DFT results

Ca₃CrN₃H (P6₃/m, hexagonal), (101̄0) slab, spin polarization neglected / r²SCAN+rVV10 / E_surf 1.2 J/m²